| Formula | System | Method | Remark | In 3d5/2 binding energy (referenced to the vacuum level of the adsorbate-free surface, calibrated to one measured line) [eV] |
|---|---|---|---|---|
| bixbyite-phase In<sub>2</sub>O<sub>3</sub>(111) after hydroxylation, with 3.4 OH/nm² in bridging positions | surface In atom (bonded to 5 O, and to N of the adsorbate; 1.6 Å below the adsorbate-free surface's top heavy atom) beside reacted Hf(NMe2)4 (turned into C8H25HfN4 (with H from the slab, on In and O)), at a coverage of 0.56/nm² | HSE06 ΔSCF on r2SCAN+rVV10 geometries | its lab check passed, but had no case like this; its calibration, in a metal, may not carry over; other products may be lower | 448.49 |